Crystal	Space group	Functional	Result
GeSi2Se6	C2/c	r2SCAN+rVV10	rms vibrational amplitude of germanium along a single axis at T = 298 K 0.107 Å; rms vibrational amplitude of silicon along a single axis at T = 298 K 0.102 Å; rms vibrational amplitude of selenium along a single axis at T = 298 K 0.125 Å
HfSr6O8	Fm-3m, cubic	r²SCAN	rms vibrational amplitude of strontium along a single axis at T = 298 K 0.081 Å; rms vibrational amplitude of hafnium along a single axis at T = 298 K 0.060 Å; rms vibrational amplitude of oxygen along a single axis at T = 298 K 0.081 Å
BaSrAuSb	F-43m	r2SCAN+rVV10	rms vibrational amplitude of barium along a single axis at T = 298 K 0.115 Å; rms vibrational amplitude of strontium along a single axis at T = 298 K 0.123 Å; rms vibrational amplitude of gold along a single axis at T = 298 K 0.180 Å; rms vibrational amplitude of antimony along a single axis at T = 298 K 0.111 Å
In2CdSiAs4	I-42m, tetragonal	r2SCAN+rVV10	rms vibrational amplitude of cadmium along a single axis at T = 298 K 0.126 Å; rms vibrational amplitude of indium along a single axis at T = 298 K 0.110 Å; rms vibrational amplitude of silicon along a single axis at T = 298 K 0.092 Å; rms vibrational amplitude of arsenic along a single axis at T = 298 K 0.100 Å
NiZnMg14O16	Pmmm, orthorhombic	r2SCAN+U	rms vibrational amplitude of magnesium along a single axis at T = 298 K 0.063 Å; rms vibrational amplitude of zinc along a single axis at T = 298 K 0.066 Å; rms vibrational amplitude of nickel along a single axis at T = 298 K 0.058 Å; rms vibrational amplitude of oxygen along a single axis at T = 298 K 0.063 Å
MoIn2Ba3O9	Immm, orthorhombic	r²SCAN	rms vibrational amplitude of barium along a single axis at T = 298 K 0.085 Å; rms vibrational amplitude of indium along a single axis at T = 298 K 0.060 Å; rms vibrational amplitude of molybdenum along a single axis at T = 298 K 0.056 Å; rms vibrational amplitude of oxygen along a single axis at T = 298 K 0.105 Å
Th3P4-type La3Te4	-	r2SCAN+rVV10	rms vibrational amplitude of lanthanum along a single axis at T = 298 K 0.106 Å; rms vibrational amplitude of tellurium along a single axis at T = 298 K 0.098 Å
ordered ZnSe0.5S0.5	P3m1, trigonal	r²SCAN	rms vibrational amplitude of zinc along a single axis at T = 298 K 0.107 Å; rms vibrational amplitude of selenium along a single axis at T = 298 K 0.093 Å; rms vibrational amplitude of sulfur along a single axis at T = 298 K 0.092 Å